First-principles data

We ran HSE06 on a regular As-As bond with added H and OH near the interface of Al2O3 on As-terminated In0.5Ga0.5As(001) (top interface Al₂O₃/In₀.₅Ga₀.₅As(001) with As termination, no. 1, 1.2 Å on the In₀.₅Ga₀.₅As side) (remark: one site in one model; shallow levels aren't counted; a lower structure may be missing; includes a wider rearrangement of the stack) and found that its equilibrium defect charge state across the full band gap of In₀.₅Ga₀.₅As is 0.00 e.